harmonic transition-state theory on optB88-vdW//rev-vdW-DF2 gives the reaction Mo(NH3)P* → MoP* + NH3* on Mo/N-terminated β-Mo2N(001) (remark: the same calculation in rev-vdW-DF2 missed its lab check on barriers; the program warned about an electronic state) a log10 k_b (s⁻¹ per site, unit coverages) at 300 °C of 7.0.

HSE06+D3(BJ) predicts that an O dangling bond (backed by two Al) with F in place of the O near the interface of amorphous Al2O3 on monolayer WSe2 (1.3 Å into the amorphous Al2O3 from interface 1) (remark: one site in one model; the defect moves or rebonds away from this site; not checked against measurements) has a passivation reaction energy (negative if exothermic) exchanging atoms with F2 molecules and O2 molecules (Fermi level at mid-gap of monolayer WSe2) of -0.88 eV.

HSE predicts that a Zr atom (bonded to 6 O at 2.09 to 2.29 Å; 2.1 Å from the defect's centre; 4.1 Å into the orthorhombic Hf0.5Zr0.5O2 from the interface) at an O vacancy (charge 0; 3.0 Å into the orthorhombic Hf0.5Zr0.5O2 from the interface) in a stack of orthorhombic Hf0.5Zr0.5O2(100) slab supported on non-crystalline SiO2 (remark: one small model of the interface; the alloy is an ordered stand-in) has a q_Zr (IAO, ground state) of 1.40 e.

a mean-field microkinetic model on rev-vdW-DF2 (worse than guessing on published processes) predicts that Mo thermal ALD on Mo(111) (precursor: Mo(C5H5)2H2, reactant: HCOOH) (doses: 10 Pa for 2 s then 100 Pa for 10 s, with 5 s purges) (remark: this model missed its lab check; the precursor already loosens a ligand as it lands; the model has no sink for the precursor's carbon, so any that stays limits growth; saturation is unsure, as dense layers rebuild the surface; self-limited growth, with solid MoC favoured) has a net Mo growth per cycle at 300 °C of 0.15 atoms/nm² and a net Mo growth per cycle at 400 °C of 0.26 atoms/nm².

r2SCAN+rVV10 on r2SCAN geometries predicts that a single Ti interstitial in amorphous SiOₓ, x = 1.5 (charge +3, Fermi level at the gap centre, ⟨lowest-energy site⟩ averaged over the simulation cells) (remark: not checked against measurements; the glass is a bond-switching model; the glass settled further in some cells) has an E_sol vs. bulk Ti of 5.39 eV and a formation energy with μ_Ti set to the energy of an isolated Ti atom of 0.51 eV.

detailed balance with unit sticking on r2SCAN+rVV10//rev-vdW-DF2 gives Hacac adsorbed on Al/Ru-terminated RuAl(110) (Hacac: acetylacetone (enol)) (remark: the same calculation in rev-vdW-DF2 missed its lab check on binding energies; the slab's lower magnetic state isn't used) a log10 k_des (s⁻¹) at 200 °C of -1.3, a log10 k_des (s⁻¹) at 300 °C of 2.4 and a log10 k_des (s⁻¹) at 400 °C of 4.9.

optB86b-vdW gives WSe2 multilayer (5 layers, AbA/BcB/CbC/BaB/AbA stacking, bottom to top) (registry given bottom first, anions in caps) (remark: not checked against measurements; sensitive to the choice of valence shells) a binding energy per interface between layers of 25.13 meV/Å².

transition-state theory on HSE06-D3(BJ)//r2SCAN+rVV10 predicts that the ligand transfer F* + AlCl(CH3)2 → Cl* + AlF(CH3)2, which hands Cl to a top Zr atom (originally bonded to 5 F and 3 O; already with 1 Cl in place of as many F) on fluorinated monoclinic ZrO2(-111) surface at a F coverage of 18.0 nm⁻² (surface unit cell of 1.33 nm²) (remark: r2SCAN+rVV10 missed its lab check on barriers; a lower path may exist; the products lie above the transition state; the starting surface has a lower form; the surface is metastable, as it has a lower form) has a log10 of the reaction rate per free site (s⁻¹) from the gas at 1 Torr and 350 °C of 4.0, a common logarithm of the elementary-step rate constant in s⁻¹ at 150 °C, referenced to the adsorbed state of 1.2, a common logarithm of the elementary-step rate constant in s⁻¹ at 250 °C, referenced to the adsorbed state of 3.3 and a common logarithm of the elementary-step rate constant in s⁻¹ at 350 °C, referenced to the adsorbed state of 4.8.

RPBE//rev-vdW-DF2 gives the reaction Al(CH3CH(CH2)CH3)2(Cp)* → Al(CH3CH(CH2)CH3)(Cp)* + CH3CH(CH2)CH3* on Al/Cu-terminated η2-CuAl(001) (axes b < c < a) (remark: the top lies below the separated reactants or products) a TS energy vs. gas-phase reactant of 0.35 eV.

r²SCAN gives an O atom (bonded to 2 In and 1 Ga; 2.34 Å from the defect) at interstitial H (charge -1; as H on metal; nearest metals Ga at 1.6 Å, Ga at 2.9 Å, In at 2.9 Å, In at 3.0 Å and Ga at 3.2 Å) in amorphous In-Ga-O with In:Ga = 3:1 (remark: not checked against measurements; a learned potential made the glass; usually not the lowest form at this charge; without the cell's charged background, about 0.2 eV higher per unit of positive charge; with the core hole its sign may differ) an O 1s binding energy shift in the initial-state approximation, relative to the O mean in the pristine film of -0.08 eV and a ΔE_B(O 1s, initial state) with respect to the same site in the defect-free cell of -0.13 eV.

r2SCAN+rVV10 gives a parallel bilayer of CdI2-type ZnCl2 on PtS2 midway between AbC AbC and AbC BcA stacking (bottom-up stacking notation, uppercase anions, strained into a commensurate 1×1 cell) (remark: not checked against measurements) a relative stacking energy (AbC AbC taken as zero) of 11.42 meV per unit cell, a vertical distance between the nearest atomic planes of adjacent layers of 3.201 Å and an electrostatic potential difference (vacuum above minus vacuum below) of 133.6 mV.

r²SCAN predicts that Na on Ga's site in β-Ga2O3 (space group C2/m) (on the Ga site with 6 O neighbours at a mean 2.00 Å, net spin 1 μB at charge +1 and 0 μB at charge 0) (remark: the spin is unsure; the host also self-traps holes; such energies were too low in their lab check) has a vertical excitation energy from the VBM to the defect level, initial charge state +1 of 0.82 eV.

r²SCAN gives chlorine-doped cubic ZnS (space group F-43m), 1.56% S-site substitution, 4.0×10²⁰ cm⁻³ (neutral dopants in a periodic supercell, undoped r2SCAN lattice parameters, without SOC) (remark: not checked against measurements) an electron–dopant scattering potential (rms matrix element × cell volume) for states 0.51 Å⁻¹ apart and 0.81 eV from the band edge of 100 eV Å³.

DFT-LDA gives an AbA CaC AbA BcB CaC AbA-stacked 6-layer WS2 (registry given bottom first, anions in caps) (remark: not checked against measurements) a lattice parameter fixed to that of the isolated monolayer of 3.131 Å, an electrostatic potential difference (vacuum above minus vacuum below) of -236.3 mV and an out-of-plane dipole moment per unit area P_2D (positive upward) of -2.092 pC/m.

ωB97X-D3(BJ) predicts that the gas-phase abstraction Co(Me-amd)2 + CH3 → Co(CH3NC(CH3)NCH2)(Me-amd) + CH4 (Me-amd: N,N'-dimethylacetamidinate) (remark: spin-contaminated) has a net atomic charge of Co in the first product by Hirshfeld partitioning of 0.28 e.

HSE gives B on Si's site next to N on O's site in HfSiO4 (space group I41/amd) (charge +3, spin 1/2, about C1 symmetry, nucleus: N with 1 O at 1.17 Å, part of the defect and with the most spin) a p-orbital spin population in the atom's PAW sphere of 0.504 electrons.

HSE06 (partly with r2SCAN force constants) + T-matrix and Boltzmann transport predicts that substitutional bromine on the carbon site (BrC) in zinc-blende carborundum (defects of charge +1 at 1 × 10²⁰ cm⁻³, no scattering by free electrons or holes) (remark: the same calculation in r2SCAN missed its lab check on dopants that give free carriers; the defect's scattering is probably a little low; may not be converged in the phonon mesh; from a small supercell, whose images affect the defect strongly) has a lattice thermal conductivity reduction at 300 K of 62 % and a defect-induced thermal resistivity at 300 K of 3.0 m K/kW.

PBEsol on r2SCAN geometries predicts that rhodium diffusing by the vacancy mechanism in tantalum(III) nitride (space group #187) (Ta sublattice, paired with V_Ta, rich limits at the elemental references or the onset of spontaneous vacancy formation, other compounds not considered) (remark: the same calculation in r2SCAN missed its lab check; diffusion in real samples may be far faster) has a Q with thermal equilibrium vacancies (Ta-rich limit) of 6.50 eV and a Q with thermal equilibrium vacancies (N-rich limit) of 3.83 eV.

harmonic transition-state theory on r2SCAN+rVV10//rev-vdW-DF2 gives the reaction NiCl2* + SiI3* → NiCl* + SiClI3* on Ni/Si-terminated NiSi(010) (axes b < a < c) (remark: the same calculation in rev-vdW-DF2 missed its lab check on barriers; an adsorbate has partly split; a reactant or product has no intact minimum; further bonds break past the saddle) a log10 of the forward rate coefficient in s⁻¹ per surface site at 200 °C, for unit coverages of the reactants of 9.6, a log10 of the forward rate coefficient in s⁻¹ per surface site at 300 °C, for unit coverages of the reactants of 10.1 and a log10 of the forward rate coefficient in s⁻¹ per surface site at 400 °C, for unit coverages of the reactants of 10.5.

DD-r2SCAN predicts that substitutional mercury on the magnesium site (HgMg) in periclase (magnesium monoxide) (net magnetization 1 μB (q = +1), 0 μB (q = 0)) has a total mass-weighted distortion ΔQ (+1/0) of 1.33 amu^½ Å and a maximum ionic displacement between the +1 and 0 charge states of 0.12 Å.

r2SCAN+rVV10 with PBEsol's Born charges and ε∞ predicts that nonstoichiometric perovskite SrZrO3 missing 1 Zr and 2 O per 8-formula-unit supercell (lowest-energy configuration found, zero stress, space group P1, pseudocubic axes a ≤ b ≤ c, single-domain response at 0 K and constant strain) (remark: this method missed its lab check; the perovskite cell is partly reconstructed) has an avg. static dielectric constant κ of 20.8, an ε_s along a of 17.3, a b-axis static k value of 21.7 and a total (ionic + electronic) dielectric constant in the c direction of 23.3.

rev-vdW-DF2//r2SCAN+rVV10 gives the reaction Sn-O-H* + SiMe3(NMe2) → Sn-O-SiMe3* + HNMe2 (next cycle's ligand exchange; following O-H* + SnCl4 → O-SnCl3* + HCl and then O-SnCl3* + H2O → O-SnCl2(OH)* + HCl and then O-SnCl2(OH)* + H2O → O-SnCl(OH)2* + HCl and then O-SnCl(OH)2* + H2O → O-Sn(OH)3* + HCl; the grafted Sn is bonded to one O and one OH of the surface) on low-cristobalite SiO2(101) carrying 4.9 single (Q³) SiOH groups per 100 Å² (1.63 nm² surface cell) (remark: r2SCAN+rVV10 missed its lab check on barriers; a barrierless path may exist; a higher saddle may lie on the way; the reference surface relaxed to a lower form; the saddle covers only a later part of the step; the starting fragment isn't quite the equation's) an energy barrier from the path's initial state of 0.69 eV and a barrier height measured from the separated reactants of -0.39 eV.

RPBE//rev-vdW-DF2 gives atomic F adlayer on the Al/Cu-terminated θ-CuAl2(101) surface (1.41 nm² surface supercell) (remark: not checked against measurements; the surface itself rearranges; at best metastable in rev-vdW-DF2; lies above a mixture of thinner and denser layers in rev-vdW-DF2) a mean energy of formation per adsorbate from F2(g) at 8.5 per nm² of -3.91 eV.

PBEsol ΔSCF on r2SCAN+rVV10 geometries predicts that a W atom (bonded to 6 F, and to O of the surface) of intact adsorbed WF6 on amorphous HfO2 bearing 6.7 fluorine atoms per square nanometer (surface coverage 0.84 nm⁻²) (remark: its lab check passed, but had no case like this; one small patch, and a learned potential made the glass; the surface is metastable, as it has a lower form; its calibration, in a metal, may not carry over; a bond of the surface opens; less sure, as electrons probably drifted into a level that the hole pulls down; functionals disagree widely; less sure for a transition metal in a compound) has a W 4f7/2 binding energy (referenced to the vacuum level of the adsorbate-free surface, calibrated to one measured line) of 42.29 eV.

r²SCAN predicts that an O atom (bonded to 3 In and 1 Zn; 3.18 Å from the defect) at interstitial H (charge -1; as H on metal; nearest metals In at 1.9 Å, In at 2.0 Å, Zn at 2.7 Å, In at 2.9 Å and In at 3.5 Å) in amorphous In-Zn-O with In:Zn = 5:1 (remark: such values missed their lab check; a learned potential made the glass; usually not the lowest form at this charge; includes a lasting rearrangement of the glass) has a ¹⁷O NMR quadrupolar coupling parameter C_Q of -1.86 MHz and a quadrupolar asymmetry parameter η_Q of 0.78.

RPBE//rev-vdW-DF2 predicts that the reaction SiH3N(CH3)2* → N(CH3)2* + SiH3* on Co/Si-terminated CoSi(100) precovered with 3.2 Me-amd per nm² (1.56 nm² cell, Me-amd: N,N'-dimethylacetamidinate) (remark: the layer has a lower arrangement that the search missed; only an estimate, as no saddle converged; the clean surface's cell may differ in width) has a coverage-induced shift of the transition-state energy from its clean-surface value, both relative to the gas phase of 2.40 eV.

r2SCAN+rVV10 gives the band of the O-H stretch of OH bonded to Ga and In (one mode per cell) at the reacting site before the step O-H* + SiH3(NiPr2) → O-SiH3* + HNiPr2 on amorphous InGaZnO4 with 6.9 OH per nm² (1.2 nm² cell) (remark: one small patch, and a learned potential made the glass) an average bond length for the stretching mode of 0.965 Å and a k_∥ (Cartesian, interatomic, along the bond) of 48.9 eV/Å².

PBE0-D3(BJ) on r2SCAN+rVV10 geometries gives the reaction Si-O + H2S → Si-SH + H-O of one molecule with one Si-O bond in non-crystalline Si2N2O (for one representative 1.61 Å Si–O bond, attacked Si coordinated by 1 O and 3 N, leaving O by 2 Si, Si–O–Si angle 163°) (remark: a learned potential made the glass; the highest of 2 saddles; a higher saddle may lie on the way) a calculated E_g (Γ point, TS) of 5.24 eV.

HSE predicts that Zn on C's site in C (space group Fd-3m) (net spin 1 μB at charge -1 and 0 μB at charge -2) has a total mass-weighted distortion ΔQ (-1/-2) of 0.59 amu^½ Å and a maximum ionic displacement between the -1 and -2 charge states of 0.06 Å.

HSE06 ΔSCF gives an O atom (bonded to 1 Si at 1.56 Å and 1 Hf at 2.01 Å with an angle of 126°; 5.9 Å from the defect's centre; 0.1 Å into the amorphous HfO2 from the SiO2/HfO2 interface nearest the channel's upper face) at an O vacancy (charge 0; 0.9 Å into the amorphous SiO2 from the SiO2/HfO2 interface nearest the channel's upper face) in a stack of Si(001)/SiO2/HfO2 stack (remark: atoms' shifts narrowly missed their lab check; one small model of the interface; includes a wider rearrangement of the stack; its carriers may lie in a trap of the stack's own; atoms move off their sites; a lower structure may be missing) a defect-induced shift in the O 1s binding energy of the same atom of 0.04 eV.

GGA-PBEsol predicts that a single Sb atom adsorbed on Al(111) (adsorption only, no surface reaction) (remark: the same calculation in r2SCAN+rVV10 missed its lab check) has a binding energy relative to the free atom (positive = bound) of 3.56 eV.

HSE06 on r2SCAN geometries predicts that a Ga atom (neighbours O at 1.86, 1.91, 1.93 and 1.97 Å; nearest metal In at 3.08 Å; 2.0 Å from the defect) at an O vacancy (charge +1; the missing O was bonded to 1 In and 2 Ga; nearest metals Ga at 2.0 Å, In at 2.0 Å, Ga at 2.5 Å, Ga at 3.0 Å and Ga at 3.4 Å) in amorphous In-Ga-O with In:Ga = 1:2 (remark: not checked against measurements; a learned potential made the glass; this method's Ga and In couplings were 30 to 70% too small in two measured radicals; the isotropic part lacks core polarization; this form is never the stable one in HSE06) has an isotropic hyperfine parameter for ⁶⁹Ga of 253 MHz, a smallest-magnitude principal value of the ⁶⁹Ga hyperfine tensor of 238 MHz, a gallium-69 principal hyperfine parameter A of intermediate magnitude of 240 MHz and a ⁶⁹Ga hyperfine coupling A_zz (largest-magnitude principal value) of 281 MHz.